Calculated properties

| Formula | Space group | System | Functional | Remark | Result |
|---|---|---|---|---|---|
| interface-adjacent O interstitial in the HfO₂/GaN(0001) heterostructure | - | 0.5 Å into the GaN from interface 1, the Ga face, (0001), of GaN against HfO2, bonded to 4 Ga at charge +1, bonded to 1 Ga + 1 Hf + 1 N at charge 0 | HISS | one site in one model; shallow levels aren't counted; includes a wider rearrangement of the stack; the defect moves or rebonds away from this site; its depth differs with its charge | stable charge with the Fermi level at the VBM of GaN 1 e; stable charge with the Fermi level at the CBM of GaN 0.00 e |
| gaseous W(C2Me2)(CO)5 | - | name: (2-butyne)pentacarbonyltungsten | binary-encounter-Bethe (BEB) theory on Hartree-Fock orbitals with an ωB97M-V threshold | not checked against measurements | peak total electron-impact ionization cross section 27.2 Å²; electron energy at the peak of the ionization cross section 84 eV |
| cubic AsGa | - | silicon–silicon defect pair (Si_As–Si_As), lowest-energy configuration for each charge state | r2SCAN | - | lowest principal value of the elastic dipole (positive if it expands the crystal) (charge 0) -9.2 eV; middle principal value of the elastic dipole (positive if it expands the crystal) (charge 0) 2.1 eV; highest principal value of the elastic dipole (positive if it expands the crystal) (charge 0) 4.2 eV |
| Si₄₂C₁₀O₆₄ model of amorphous silicon oxycarbide containing 9 at.% carbon and no hydrogen | - | reaction Si-C + CH3OH → Si-OCH3 + H-C of one molecule with one Si-C bond, final state for a typical Si–C bond (1.92 Å), Si coordinated by 2 O and 2 C, leaving C coordinated by 4 Si, angles to the bond 100°, 110° and 113° | r2SCAN+rVV10 | the glass is a bond-switching model | distance from the attacked Si to the leaving C 3.25 Å; distance from the attacked Si to the molecule's O 1.65 Å; distance from the molecule's O to the transferred H 3.53 Å; distance from the leaving C to the transferred H 1.11 Å |
| the reaction Rh(CF3C(O)CC(CF3)O)(CO)2* → Rh(CO)2* + CF3C(O)CC(CF3)O* on Rh(100) | - | - | rev-vdW-DF2 | this method puts whole depositions too far uphill | reaction energy (each species adsorbed separately) -0.46 eV |
| La₂O₃ (amorphous) | - | reaction La-O + H2 → La-H + H-O of one molecule with one La-O bond, one bond selected for low TS and product energies, r = 2.39 Å, CN(attacked La) = 6 O, CN(leaving O) = 3 La, angles to the bond at the leaving atom 105° and 106° | r2SCAN+rVV10 | barely checked against measurements; a learned potential made the glass; probably about 0.2 eV too low, to judge by coupled cluster on molecules; the search is unsure in glasses with a metal; the attacked bond doesn't fully break | transition-state energy (relative to the free gas and the empty glass) 0.21 eV; activation barrier (from the molecule's lowest state beside the bond) 0.12 eV |
| α-GaN | - | platinum interstitial, charge +1, spin 1/2, about C1 symmetry, nucleus: Ga with 4 N at 1.90 to 1.95 Å, 3.63 Å from the atom with the most spin | r2SCAN on HSE06 geometries | the isotropic part lacks core polarization; in a test radical the isotropic part was over 25% off the all-electron value | isotropic ⁶⁹Ga hyperfine coupling a -24.6 MHz; axial ⁶⁹Ga hyperfine coupling b (A∥ = a + 2b) 1.32 MHz |
| cubic O₃Y₂ | Ia3̄ | antimony substitutional on yttrium, Y site with 6 O ligands, mean bond length 2.28 Å, net spin moment 1 μB when the charge is -3 and 0 μB when it is -4 | r2SCAN | it has rearranged away from the named sites; one charge is never the lowest (negative U); the same atoms are lower as another defect | mass-weighted displacement ΔQ between the charge states (-3/-4) 3.15 amu^½ Å; largest displacement of an atom between the charge states (-3/-4) 0.23 Å |
| CaMgSi₂O₆ (amorphous) | - | reaction Ca-O + NH3 → Ca-NH2 + H-O of one molecule with one Ca-O bond, mean of representative bonds, n = 3 | rev-vdW-DF2 on r2SCAN+rVV10 geometries | the same calculation in r2SCAN+rVV10 missed its lab check on reaction energies; a learned potential made the glass; the search is unsure in glasses with a metal; many such bonds gave no path; at some sites the attacked bond doesn't fully break; at some sites it includes a lasting rearrangement of the glass | reaction energy (from the free gas and the empty glass, negative if favourable) 1.66 eV |
| amorphous In-Ga-Zn oxide (In:Ga:Zn = 2:3:1) | - | 16 O atoms (those within 4 Å of the defect) at an O vacancy holding one H (charge -1; as H on metal; the missing O was bonded to 1 In and 2 Ga; nearest metals In at 1.8 Å, Ga at 1.8 Å, Ga at 2.4 Å, Zn at 2.8 Å and In at 2.9 Å) | r2SCAN | not checked against measurements; a learned potential made the glass; metals trap two of the electrons, and in HSE06 such forms are almost never as stable as charge +1; without the cell's charged background, about 0.2 eV higher per unit of positive charge | mean initial-state O 1s binding-energy shift (relative to the same atoms without the defect) -0.14 eV |
| bixbyite In₂O₃ | Ia3̄ | nitrogen–vacancy defect pair (N_O–v_O), spin magnetic moments of 1 and 0 μB in charge states +2 and +1, respectively, metastable in charge state +2 | DD-r2SCAN | one charge is never the lowest (negative U); such values missed their lab check | relaxation energy (charge +2, from the geometry of charge +1) 0.96 eV; Huang Rhys factor (charge +2, from the geometry of charge +1) 37; effective phonon energy (charge +2, along the +2/+1 configuration coordinate) 22 meV; relaxation energy (charge +1, from the geometry of charge +2) 1.23 eV; Huang Rhys factor (charge +1, from the geometry of charge +2) 35; effective phonon energy (charge +1, along the +2/+1 configuration coordinate) 31 meV |
| Ru | P6₃/mmc | under (0001)[21̄1̄0] shear, all other stress components relaxed | r2SCAN | not checked against measurements; approximate; only a few wavevectors were tested | true stress at the first instability (by a soft phonon) 15.4 GPa; engineering shear strain at the first instability 9.0 % |
| the aqueous cleavage of the In-As bond of In(OH)2(H2O)-AsH2 (a cluster model of InAs) by acid hydrolysis with H3O⁺ | - | 6 further explicit waters, etchant at 1 mol/L, hydrolysis | ωB97M-V/C-PCM//B3LYP-D4 | this method missed its lab check; the metal has fewer neighbors than in many solids, so may react far more easily than its film; the metal may hold too few waters; ωB97M-V's barriers on metals are below measured ones | Gibbs energy barrier at 25 °C (largest rise from the reactants or any minimum reached first) 109.7 kJ/mol; log10 of the Eyring rate per bond in s⁻¹ (25 °C, 1 mol/L of etchant) -6.4 |
| fluorinated β-Ga2O3(010), with 2.9 terminal F and 8.7 bridging F per nm² | - | surface F atom (bonded to Ga, and to Hf of the adsorbate; 0.3 Å below the adsorbate-free surface's top heavy atom; one of 3 alike) beside reacted HfCl4 (split into Cl3Hf (on F and Ga) and Cl (on Ga)), coverage 0.73 per nm² | r2SCAN on r2SCAN+rVV10 geometries | the surface is metastable, as it has a lower form; other products may be lower | Bader charge of F (ground state) -0.75 e; Bader charge of F (with the core hole, counting its charge) -0.02 e; range of the initial-state F 1s shifts over the like atoms (highest less lowest) 0.10 eV |
| bare Pnma-NiSi(010) (shortest cell edge along b) | - | surface Si atom (bonded to 4 Ni and Si, and to Al of the adsorbate; 0.2 Å above the adsorbate-free surface's top heavy atom) beside intact adsorbed AlMeCl2, adsorbed at an areal density of 0.89/nm² | RPBE ΔSCF on r2SCAN+rVV10 geometries | its lab check passed, but had no case like this; the thin slab distorts; the surface is metastable, as it has a lower form; at best metastable, as a reacted form is lower | core-level Si 2p3/2 binding energy (from the Fermi level, calibrated to one measured line) 98.98 eV; core-level Si 2p3/2 binding-energy shift (relative to the substrate's own line) -0.70 eV |
| SiH₂Cl₂ on InP(100)-(2×2) whose top layer is P dimers, each capped by one H | - | molecular adsorbate, areal density 0.72 nm⁻² | r2SCAN+rVV10 in VASP | not checked against measurements; at best metastable, as a reacted form is lower in r2SCAN+rVV10 | adsorption energy (negative if bound) -0.51 eV |
| interstitial H in amorphous In-Ga-Mg-O with an In:Ga:Mg atomic ratio of 1:1:1 | - | E_F − E_CBM = 0, Δμ = 0 with respect to ½H₂ | DD-PBE0 | a learned potential made the glass; the activation energy is too high, to judge by measurements on In-Ga-Zn oxides | standard deviation over samples of the lowest formation energy plus long-range migration barrier (charge +1) 0.10 eV |
| F₂Sr | Fm3̄m | C1 (fluorite) structure, fully relaxed tensile deformation in the [111] direction | r2SCAN | - | transverse strain (along [1-10], at 1% tensile strain) -0.3 %; transverse strain (along [1-10], at 2.5% tensile strain) -0.7 %; transverse strain (along [1-10], at 5% tensile strain) -1.4 %; transverse strain (along [1-10], at 7.5% tensile strain) -2.0 %; transverse strain (along [1-10], at 10% tensile strain) -2.6 %; transverse strain (along [1-10], at 12.5% tensile strain) -3.0 % |
| HfO₂:Al (Pca2₁, 12.5% cation-site substitution, 3.12% of O sites vacant for charge balance) | - | -2% biaxial strain relative to the polar phase's (111) plane, lowest-energy orientation for this phase, one Hf₂₈Al₄O₆₂ SQS cell | r2SCAN+rVV10 | - | mean Bader charge of Al 2.59 e; mean Bader charge of Hf 2.72 e; mean Bader charge of O -1.39 e |
| baddeleyite (O₂Zr) | - | chlorine–magnesium defect pair (Cl_O–Mg_Zr), charge 0, spin 1/2, on the O site with 3 Zr at a mean 2.09 Å, about C1 symmetry, nucleus: O with 2 Zr at 2.14 to 2.15 Å and 1 Mg at 2.33 Å, with the most spin | HSE06 | this charge is never the stable one | principal ¹⁷O hyperfine value (smallest in size) 72.1 MHz; principal ¹⁷O hyperfine value (middle in size) 72.6 MHz; principal ¹⁷O hyperfine value (largest in size) -284 MHz; core-polarization part of the isotropic ¹⁷O hyperfine coupling 102 MHz |
| gaseous Te(NHMe)(NEtMe) | - | name: (ethylmethylamido)(methylamido)tellurium | ωB97M-V//ωB97X-D3(BJ) | not checked against measurements | vertical ionization energy 7.93 eV; adiabatic electron affinity 0.30 eV; anion vertical detachment energy 1.73 eV |
| polar orthorhombic Hf₀.₅Zr₀.₅O₂(111) thin film (space group Pca2_1) with rhodium (111) top and bottom electrodes shorted together | - | 6 cation planes thick, ordered alloy, fcc Rh strained to fit the film, abrupt single-domain model, polarization counted from cubic fluorite, with 1 O removed for each outermost cation at its top interface, polarized away from the top interface, at the interface that the polarization points away from | r2SCAN+rVV10 | not checked against measurements | areal density of contacts from the film's Zr to the electrode's Rh 19.9 per nm²; shortest length of contacts from the film's Zr to the electrode's Rh 2.51 Å; mean length of contacts from the film's Zr to the electrode's Rh 3.08 Å |
| bare Cu(111) slab | - | Si atom (bonded to 3 Cl, and to Cu of the surface) of intact adsorbed SiCl3, adsorbed at an areal density of 1.14/nm² | RPBE ΔSCF on r2SCAN+rVV10 geometries | its lab check passed, but had no case like this | core-level Si 2p3/2 binding energy (from the Fermi level, calibrated to one measured line) 101.47 eV |
| amorphous In-Ga mixed oxide with a molar In-to-Ga ratio of 1:5 | - | O atom (bonded to 3 Ga; 3.39 Å from the defect) at interstitial H (charge -1; as a hydroxyl; nearest metals Ga at 2.6 Å, In at 2.7 Å, Ga at 2.8 Å, Ga at 2.9 Å and Ga at 3.2 Å) | r2SCAN | such values missed their lab check; a learned potential made the glass; metals trap two of the electrons, and in HSE06 such forms are almost never as stable as charge +1; includes a lasting rearrangement of the glass | quadrupole coupling C_Q of ¹⁷O 4.91 MHz; field-gradient asymmetry η 0.35 |